When Sc6Ba5O14 in Cmc21 is calculated with r²SCAN (remark: without LO-TO splitting), the highest-frequency Γ mode without LO–TO splitting is 727 1/cm.
When ScBi3O6 in R-3 is calculated with HSE06 (remark: without LO-TO splitting), the highest-frequency Γ mode without LO–TO splitting is 648 1/cm.
We ran HSE06 on LuBi3O6 in R-3 (remark: without LO-TO splitting) and found that its highest-frequency Γ mode without LO–TO splitting is 644 1/cm.
We ran r²SCAN on NaCaAlF6 in P321 (remark: without LO-TO splitting) and found that its highest-frequency Γ mode without LO–TO splitting is 635 1/cm.